DFT results

RuFe2Ni (P4/mmm, No. 123), (110) surface plane, 6.3 Å thick film by MACE-MPA-0 (machine-learned potential) => γ_surf 2.03 J/m^2